Simulation summary

amorphous InGaZnO4 of low density (5.53 g/cm³), O atom (neighbours In at 2.03 Å (which has 5 O), In at 2.09 Å (6 O), In at 2.16 Å (4 O); 3.35 Å from the defect) at an O vacancy (charge 0; the missing O was bonded to 3 In and 1 Ga; nearest metals In at 1.7 Å, Ga at 1.8 Å, In at 2.4 Å, In at 2.6 Å and Zn at 3.3 Å) by LAK on r2SCAN geometries (remark: such values missed their lab check; a learned potential made the glass; the sign means little, as η is near 1) -> oxygen-17 quadrupolar coupling C_Q 4.64 MHz, quadrupolar asymmetry parameter η_Q 1